When a Ga atom (neighbours O at 1.83, 1.86, 1.86 and 1.93 Å; nearest metal In at 2.99 Å) in low-density amorphous InGaZnO4 (4.75 g/cm³) (defect-free, quenched sample 3) is calculated with HSE06 ΔSCF on r²SCAN geometries (remark: not checked against measurements; a learned potential made the glass), the core-level Ga 2p binding-energy shift (relative to its element's mean in the defect-free film) is -0.05 eV.